Simulation summary

crystal & space group & functional & Sc 3d projected DOS at the Fermi level (states/eV per Sc atom) & Ni 3d projected DOS at the Fermi level (states/eV per Ni atom) & Ge 4s projected DOS at the Fermi level (states/eV per Ge atom) & Ge 4p projected DOS at the Fermi level (states/eV per Ge atom) \\
\hline
Sc2NiGe & P21/m & r2SCAN meta-GGA & 0.17 & 0.11 & 0.004 & 0.13 \\